First-principles data

According to HSE, Cs$_{12}$O$_{3}$Cl$_{5}$ (P-62m) has a calculated energy gap of 0.00 eV. According to HSE, Na$_{3}$Sr$_{2}$SbO$_{6}$ (C2/m) has a calculated energy gap of 4.02 eV. At the HSE level, YBr$_{2}$Cl (C2/m) shows a calculated energy gap of 5.00 eV. According to r²SCAN, CsO$_{2}$ (C2/m) has a calculated energy gap of 0.33 eV.